1. hexagonal GaN, N-on-Ga antisite defect (N_Ga), charge +3, spin 1/2, about Cs symmetry, nucleus: Ga with 4 N at 1.93 to 1.97 Å, 4.96 Å from the atom with the most spin: DD-PBE0 on HSE06 geometries quadrupole coupling eQVzz/h of ⁶⁹Ga 12.1 MHz, net spin on the atom (in its Voronoi cell) 0.000 electrons